Calculated properties

With harmonic transition-state theory on RPBE//rev-vdW-DF2, we obtain for the elementary reaction Al(C₂H₅)₃Br(ads) + ZrBr₃(ads) → Al(C₂H₅)₂Br(ads) + Zr(C₂H₅)Br₃(ads) on the Al-terminated (110) surface of ZrAl₃ (D0_23) a log10 of the forward rate coefficient in s⁻¹ per surface site at 200 °C, for unit coverages of the reactants of 4.4, a log10 of the forward rate coefficient in s⁻¹ per surface site at 300 °C, for unit coverages of the reactants of 5.8, a log10 of the forward rate coefficient in s⁻¹ per surface site at 400 °C, for unit coverages of the reactants of 6.7 and a common logarithm of the rate constant of the back reaction in s⁻¹ per site, at 300 °C and unit coverages of 2.9. Calculations on decomposition of adsorbed CH₃NC(CH₃)(O)NCH₃ to adsorbed CH₃NC(CH₃)O and adsorbed CH₃N on the Cu(111) surface with harmonic transition-state theory on optB88-vdW//rev-vdW-DF2 (remark: the same calculation in rev-vdW-DF2 missed its lab check on barriers) yield a log10(k_1/s⁻¹), forward step, T = 200 °C of 10.7, a log10(k_1/s⁻¹), forward step, T = 300 °C of 11.2, a log10(k_1/s⁻¹), forward step, T = 400 °C of 11.6 and a common logarithm of the rate constant of the back reaction in s⁻¹ per site, at 300 °C and unit coverages of -3.8. With harmonic transition-state theory on rev-vdW-DF2, we obtain for the reaction SiH2I2* → SiHI2* + H* on Si-terminated tetragonal WSi2(112) precovered with 6.4 CH per nm² (1.24 nm² cell) (remark: this method missed its lab check on clean surfaces' barriers; the surface itself rearranges; the layer rearranges into a higher form than its reference, and a lower one may exist; the saddle is mainly another motion than the bond's breaking) a log10(k_1/s⁻¹), forward step, T = 200 °C of 5.9, a log10(k_1/s⁻¹), forward step, T = 300 °C of 7.0, a log10(k_1/s⁻¹), forward step, T = 400 °C of 7.7 and a common logarithm of the rate constant of the back reaction in s⁻¹ per site, at 300 °C and unit coverages of -0.8. Calculations on the reaction HfH(NH2)F* → HfH(NH2)* + F* on Hf/N-terminated HfN(100) with harmonic transition-state theory on r2SCAN+rVV10//rev-vdW-DF2 (remark: the same calculation in rev-vdW-DF2 missed its lab check on barriers) yield a log10(k_1/s⁻¹), forward step, T = 200 °C of 1.2, a log10(k_1/s⁻¹), forward step, T = 300 °C of 3.2, a log10(k_1/s⁻¹), forward step, T = 400 °C of 4.6 and a common logarithm of the rate constant of the back reaction in s⁻¹ per site, at 300 °C and unit coverages of 5.4. Calculations on the reaction SiH(CH3)3* → SiH(CH3)2* + CH3* on Mo(110) precovered with 10.7 O per nm² (1.12 nm² cell) with harmonic transition-state theory on RPBE//rev-vdW-DF2 (remark: the layer has a lower arrangement that the search missed; a lower path, on which other bonds change too, may exist; may be too fast, as any rise to the separated fragments isn't counted; further bonds break past the saddle) yield a log10(k_1/s⁻¹), forward step, T = 200 °C of -12.6, a log10(k_1/s⁻¹), forward step, T = 300 °C of -8.4, a log10(k_1/s⁻¹), forward step, T = 400 °C of -5.4 and a decadic logarithm of the reactive sticking coefficient at 300 °C in the absence of blocking by the layer of -24.3. With harmonic transition-state theory on optB88-vdW//rev-vdW-DF2, we obtain for the surface step Si₃H₈(ads) → SiH₃SiH₂(ads) + SiH₃(ads) on Ni/Si-terminated NiSi(111) with a preadsorbed CO coverage of 8.6 nm⁻² (cell cross-section 1.16 nm^2) (remark: the same calculation in rev-vdW-DF2 missed its lab check on clean surfaces' barriers; the surface itself rearranges; the barrier may be too high, as the path starts above the reactants' lowest state; the layer rearranges into a higher form than its reference, and a lower one may exist) a log10(k_1/s⁻¹), forward step, T = 200 °C of -25.0, a log10(k_1/s⁻¹), forward step, T = 300 °C of -18.7 and a log10(k_1/s⁻¹), forward step, T = 400 °C of -14.2. With harmonic transition-state theory on optB88-vdW//rev-vdW-DF2, we obtain for the surface step SiCl* + H* → HCl* + Si* over Co/Si-terminated CoSi₂(110) (remark: the same calculation in rev-vdW-DF2 missed its lab check on barriers) a log10 of the forward rate coefficient in s⁻¹ per surface site at 200 °C, for unit coverages of the reactants of -6.4, a log10 of the forward rate coefficient in s⁻¹ per surface site at 300 °C, for unit coverages of the reactants of -2.8, a log10 of the forward rate coefficient in s⁻¹ per surface site at 400 °C, for unit coverages of the reactants of -0.4 and a common logarithm of the rate constant of the back reaction in s⁻¹ per site, at 300 °C and unit coverages of 8.1. Calculations on SiCl₂F* → SiCl₂* + F* on the Si/Ti-terminated C54-TiSi₂(131) surface (lattice parameters a < b < c) with harmonic transition-state theory on optB88-vdW//rev-vdW-DF2 (remark: the same calculation in rev-vdW-DF2 missed its lab check on barriers; no saddle, as the path falls straight to the products; further bonds break past the saddle) yield a log10(k_1/s⁻¹), forward step, T = 200 °C of 10.7, a log10(k_1/s⁻¹), forward step, T = 300 °C of 11.0, a log10(k_1/s⁻¹), forward step, T = 400 °C of 11.3 and a common logarithm of the rate constant of the back reaction in s⁻¹ per site, at 300 °C and unit coverages of 4.0. Calculations on decomposition of adsorbed OC(O)CCO to adsorbed CC(O)O and adsorbed CO on the Ir(100) surface with harmonic transition-state theory on optB88-vdW//rev-vdW-DF2 (remark: the same calculation in rev-vdW-DF2 missed its lab check on barriers) yield a log10(k_1/s⁻¹), forward step, T = 200 °C of 8.6, a log10(k_1/s⁻¹), forward step, T = 300 °C of 9.4, a log10(k_1/s⁻¹), forward step, T = 400 °C of 9.9 and a common logarithm of the rate constant of the back reaction in s⁻¹ per site, at 300 °C and unit coverages of 0.6. With harmonic transition-state theory on RPBE//rev-vdW-DF2, we obtain for the reaction Al(CH₃)₃I(a) + Cu(a) → Al(CH₃)₂I(a) + Cu(CH₃)(a) on Al/Cu-terminated (101) θ-CuAl₂ (remark: the saddle is only one stage's, and another may be higher; DFT didn't follow the whole path) a log10 of the forward rate coefficient in s⁻¹ per surface site at 200 °C, for unit coverages of the reactants of 5.9, a log10 of the forward rate coefficient in s⁻¹ per surface site at 300 °C, for unit coverages of the reactants of 7.0 and a log10 of the forward rate coefficient in s⁻¹ per surface site at 400 °C, for unit coverages of the reactants of 7.8. Calculations on decomposition of adsorbed RuO(C₆H₆) to adsorbed RuO and adsorbed C₆H₆ on the Ru(0001) surface with harmonic transition-state theory on RPBE//rev-vdW-DF2 (remark: an adsorbate's ring lies on the surface, and has nearly left its metal) yield a log10(k_1/s⁻¹), forward step, T = 200 °C of 9.6, a log10(k_1/s⁻¹), forward step, T = 300 °C of 10.2 and a log10(k_1/s⁻¹), forward step, T = 400 °C of 10.6. With harmonic transition-state theory on optB88-vdW//rev-vdW-DF2, we obtain for decomposition of adsorbed SiH(CH₃)₂ to adsorbed SiHCH₃ and adsorbed CH₃ on the Pt(111) surface (remark: the same calculation in rev-vdW-DF2 missed its lab check on barriers; an earlier saddle may be higher; a reactant or product has no intact minimum; further bonds break past the saddle) a log10(k_1/s⁻¹), forward step, T = 200 °C of 9.8, a log10(k_1/s⁻¹), forward step, T = 300 °C of 10.1 and a log10(k_1/s⁻¹), forward step, T = 400 °C of 10.4.